Formula  System  Functional  Remark  Initial-state Ga 1s binding-energy shift (relative to its element's mean in the defect-free film) [eV]  Initial-state Ga 1s binding-energy shift (relative to the same atom without the defect) [eV]
Ga-Zn-O in the amorphous phase (Ga:Zn at. ratio 2:1)  Ga atom (bonded to 5 O; to 4 O without the defect; 3.29 Å from the defect) at an O vacancy (charge +2; the missing O was bonded to 2 Ga and 1 Zn; nearest metals Ga at 1.9 Å, Ga at 2.0 Å, Zn at 2.0 Å, Zn at 3.2 Å and Ga at 3.3 Å)  DFT-r2SCAN  not checked against measurements; a learned potential made the glass; includes a lasting rearrangement of the glass; without the cell's charged background, about 0.2 eV higher per unit of positive charge; with the core hole its sign may differ  0.16  -0.20
In-Ga-O in the amorphous phase (In:Ga at. ratio 1:2)  Ga atom (bonded to 5 O; 3.46 Å from the defect) at an O vacancy holding two H (charge +2; as one H on metal and a hydroxyl; the missing O was bonded to 2 In and 1 Ga; nearest metals Ga at 1.9 Å, In at 2.3 Å, In at 2.4 Å, In at 3.4 Å and Ga at 3.5 Å)  DFT-r2SCAN  not checked against measurements; a learned potential made the glass; includes a lasting rearrangement of the glass; without the cell's charged background, about 0.2 eV higher per unit of positive charge; with the core hole its sign may differ  -0.08  0.30
Ga-Zn-O in the amorphous phase (Ga:Zn at. ratio 5:1)  Ga atom (bonded to 4 O; 3.37 Å from the defect) at interstitial H (charge +1; as a hydroxyl; nearest metals Ga at 2.3 Å, Ga at 2.4 Å, Ga at 2.5 Å, Ga at 2.6 Å and Ga at 3.4 Å)  DFT-r2SCAN  not checked against measurements; a learned potential made the glass; includes a lasting rearrangement of the glass; without the cell's charged background, about 0.2 eV higher per unit of positive charge; with the core hole its sign may differ  -0.01  -0.07
In-Ga-O in the amorphous phase (In:Ga at. ratio 1:5)  Ga atom (bonded to 4 O; 3.33 Å from the defect) at interstitial H (charge -1; as a hydroxyl; nearest metals In at 2.5 Å, Ga at 2.6 Å, Ga at 2.6 Å, In at 3.0 Å and Ga at 3.2 Å)  DFT-r2SCAN  not checked against measurements; a learned potential made the glass; metals trap two of the electrons, and in HSE06 such forms are almost never as stable as charge +1; without the cell's charged background, about 0.2 eV higher per unit of positive charge; with the core hole its sign may differ  -0.08  0.04